{"compound": "CuPd3Te6", "space_group": "R3", "method": "r²SCAN", "shear modulus [GPa]": 16.6, "Young's modulus [GPa]": 46.5, "Poisson ratio": 0.40, "density [g/cm³]": 7.74, "hydrostatic bulk modulus [GPa]": 73.6, "universal anisotropy index": 1.3}